Al (001) deposited on sinoite-structured Si2N2O (110) | r²SCAN+rVV10 with HSE06 band edges | electron barrier: 4.02 eV
V3Pd/Ge (110) stack | r²SCAN with HSE06 band edges (remark: this method failed its lab check) | electron barrier: 0.59 eV | hole barrier: 0.06 eV
Cr(110) on Si2N2O(110) (sinoite structure) | r²SCAN+rVV10 with HSE06 band edges | electron barrier: 3.80 eV
CuZn(110) on ZnO(10−10) (wurtzite structure) | r²SCAN+rVV10 with HSE06 band edges | electron barrier: 0.32 eV
Zr5Ge3/Ge (110) stack | r²SCAN with HSE06 band edges | electron barrier: 0.55 eV | hole barrier: 0.10 eV
cubic LuRh2 (110)/cubic Cs2TeCl6 (110) contact | r²SCAN+rVV10 with HSE06 band edges (remark: this method failed a lab check: a barrier's change between two metals on one substrate) | electron barrier: 0.45 eV | hole barrier: 2.74 eV
TaGe2 on ZnSe(001) | r²SCAN with HSE06 band edges (remark: this method failed a lab check: a barrier's change between two contacts on one III–V crystal; this method failed a lab check: a barrier's change between two nitrides or other such compounds on Si or Ge) | electron barrier: 1.29 eV | hole barrier: 1.00 eV
ErAu2 on ZnO(10-10) | r²SCAN with HSE06 band edges (remark: this method failed its lab check; 4f levels left out) | electron barrier: -0.25 eV | hole barrier: 2.75 eV
Al(111) on BeO(10−10) (wurtzite structure) | r²SCAN+rVV10 with HSE06 band edges | electron barrier: 4.51 eV
orthorhombic YSi (001)/orthorhombic CaTiO3 (010) contact | r²SCAN+rVV10 with HSE06 band edges (remark: this method failed a lab check: a barrier's change between two metals on one substrate) | electron barrier: 0.23 eV | hole barrier: 3.70 eV
CsCl-type NdHg (110)/monoclinic Cu2GeS3 (010) contact | r²SCAN+rVV10 with HSE06 band edges (remark: this method failed a lab check: a barrier's change between two metals on one substrate; 4f levels left out) | electron barrier: 0.22 eV | hole barrier: 1.01 eV
B2 VTc (111)/tetragonal TlAlF4 (001) contact | r²SCAN+rVV10 with HSE06 band edges (remark: this method failed a lab check: a barrier's change between two metals on one substrate) | electron barrier: 1.24 eV | hole barrier: 4.03 eV
Y/InAlAs2 (110) stack | r²SCAN with HSE06 band edges (remark: this method failed a lab check: a barrier's change between two contacts on one III–V crystal; this method failed a lab check: a barrier's change between two nitrides or other such compounds on Si or Ge) | electron barrier: 0.26 eV | hole barrier: 1.10 eV
Fm-3m TiC(100) on P-3m1 Ge2Sb2Te5(0001) | r²SCAN+rVV10 with HSE06 band edges (remark: this method failed a lab check: a barrier's change between two metals on one substrate) | electron barrier: 0.16 eV | hole barrier: 0.17 eV
L21 Co2FeAl (100)/orthorhombic SrSnO3 (010) contact | r²SCAN+rVV10 with HSE06 band edges (remark: this method failed a lab check: a barrier's change between two metals on one substrate) | electron barrier: 0.55 eV | hole barrier: 3.03 eV
cubic HfB12 (111)/paraelectric BaAl2O4 (0001) contact | r²SCAN+rVV10 with HSE06 band edges (remark: this method failed a lab check: a barrier's change between two metals on one substrate) | electron barrier: 0.67 eV | hole barrier: 4.97 eV